## a-In–Ga–Zn–O with cation ratio In:Ga:Zn = 3:2:1, In atom (with a share of the trapped electrons; neighbours O at 2.06, 2.20, 2.25, 2.26 and 2.42 Å; nearest metal In at 2.93 Å; 3.33 Å from the defect) at an O vacancy holding one H (charge -1; as H on metal; the missing O was bonded to 2 In and 1 Ga; nearest metals Ga at 1.9 Å, In at 2.3 Å, In at 2.3 Å, In at 3.3 Å and In at 3.5 Å)
LAK ΔSCF on r2SCAN geometries results
remark: not checked against measurements; a learned potential made the glass; it may ionize in a larger cell; metals trap two of the electrons, and in HSE06 such forms are almost never as stable as charge +1; without the cell's charged background, about 0.2 eV higher per unit of positive charge
core-level In 3d binding-energy shift (relative to its element's mean in the defect-free film): -0.35 eV

## H-passivated Ge(001)-(2×1), reaction SiHCl3(g) + H* → SiHCl2* + HCl(g) (exchange with a surface group; the two bonds swap partners) at a surface Ge atom, surface supercell of 2.56 nm²
ωB97M-V//r2SCAN+rVV10 with a CCSD(T) cluster correction results
remark: not checked against measurements
adsorption energy before reaction (negative if bound): -0.41 eV
reaction energy (from the separated reactants to the separated products): 0.34 eV
reaction energy (from the separated reactants to the adsorbed products, before desorption): 0.12 eV
desorption energy of the gaseous product: 0.21 eV

## gaseous SiMe3(NH2), name: aminotrimethylsilane
binary-encounter-Bethe (BEB) theory on Hartree-Fock orbitals with an ωB97M-V threshold results
remark: this method missed its lab check
peak total electron-impact ionization cross section: 14.5 Å²

## amorphous In-Ga-Zn oxide (In:Ga:Zn = 2:1:3), In atom (neighbours O at 2.01, 2.09, 2.09 and 2.11 Å; nearest metal In at 3.11 Å; 2.25 Å from the defect) at an O vacancy (charge +2; the missing O was bonded to 2 In and 2 Zn; nearest metals Zn at 2.1 Å, In at 2.3 Å, In at 2.3 Å, Zn at 2.4 Å and Zn at 3.5 Å)
LAK on r2SCAN geometries results
remark: such values missed their lab check, which had only other elements; a learned potential made the glass
quadrupole coupling C_Q of ¹¹⁵In: 338 MHz
field-gradient asymmetry η: 0.76

## interstitial P atom beneath the Ir(100) surface, P areal density 1.7 nm⁻², energetically preferred site in the top 2.15 Å of the solid
rev-vdW-DF2 results
remark: this method missed its lab check on pure metals; the real surface reconstructs, unlike this one; a host atom moved far off its site; reference state: not fully relaxed
energy relative to P on the surface: 3.15 eV

## β-ZrF4(100) decorated with a single ZrF4 unit, ligand transfer F* + TiCl4 → Cl* + TiFCl3, which hands Cl to the added Zr atom (originally bonded to 6 F; already with 2 Cl in place of as many F), cell area 1.54 nm²
HSE06-D3(BJ)//r2SCAN+rVV10 results
remark: not checked against measurements
adsorption energy before reaction (negative if bound): -0.86 eV
reaction energy (from the separated reactants to the adsorbed products, before desorption): -0.36 eV

## ordered Ga0.75Al0.25P (No. 215), interstitial Ti (Ti_i), alloy with an ordered atomic arrangement
r²SCAN results
distance from the Ti atom to its nearest neighbour, P (charge +4): 2.35 Å
distance from the Ti atom to its nearest neighbour, Ga (charge +2): 2.58 Å
distance from the Ti atom to its nearest neighbour, Ga (charge +1): 2.54 Å
distance from the Ti atom to its nearest neighbour, Ga (charge 0): 2.52 Å
distance from the Ti atom to its nearest neighbour, Ga (charge -1): 2.51 Å

## metal-ferroelectric-metal stack of (111)-oriented Pca2_1 Hf0.5Zr0.5O2 and Pt(111) electrodes at zero bias, 6 cation planes thick, ordered alloy, fcc Pt strained to fit the film, abrupt single-domain model, polarization counted from cubic fluorite, with 1/2 O removed and 1/2 N added for each outermost cation at its top interface, polarized away from the top interface
TASK on r2SCAN+rVV10 geometries results
remark: the same calculation in HSE06 missed its lab check
electron barrier (interface that the polarization points away from): 2.44 eV
electron barrier (interface that the polarization points toward): 2.75 eV
hole barrier (interface that the polarization points away from): 2.89 eV
hole barrier (interface that the polarization points toward): 2.58 eV